DFT results

Task: estimate the r2SCAN result for B11 AgTi (P4/nmm).
Answer: density of states within about 0.2 eV of the Fermi level 0.499 states/eV per atom, Drude plasma energy (mean over directions) 4.447 eV, Drude plasma energy (in the basal plane) 4.831 eV, Drude plasma energy (along c) 3.558 eV, resistivity times mean free path, ρλ (mean over directions) 17.51 10⁻¹⁶ Ω m² and resistivity times mean free path, ρλ (in the basal plane) 16.55 10⁻¹⁶ Ω m²

Q: What does PBEsol give for TaInO2 (R-3m)?
A: The density of states within about 0.2 eV of the Fermi level is 0.411 states/eV per atom and the mean Fermi velocity is 6.027 10⁵ m/s.

Q: What does HSE06 give for rhombohedral Ta$_3$Sb$_2$ (R$\bar{3}$m) (in the unit cell of Sc$_3$Sb$_2$)?
A: The density of states within about 0.2 eV of the Fermi level is 0.403 states/eV per atom.

Q: What does HISS give for ZrNbSiC (P-6m2)?
A: The density of states within about 0.2 eV of the Fermi level is 0.390 states/eV per atom.

Q: What does WC give for hexagonal Zr$_3$Ti$_3$Zn$_2$Si (P$\bar{6}$2m)?
A: The density of states within about 0.2 eV of the Fermi level is 1.493 states/eV per atom.

Task: estimate the optPBE-vdW result for orthorhombic TiRhPdAg (Pmmm) (in the unit cell of ZrRhPdAg).
Answer: density of states within about 0.2 eV of the Fermi level 0.482 states/eV per atom and mean Fermi velocity 2.504 10⁵ m/s

Q: What does HSEsol give for rhombohedral TaBTe (R$\bar{3}$m)?
A: The density of states within about 0.2 eV of the Fermi level is 0.175 states/eV per atom.

Task: estimate the r2SCAN result for orthorhombic Mo$_3$Nb (Cmcm).
Answer: density of states within about 0.2 eV of the Fermi level 0.451 states/eV per atom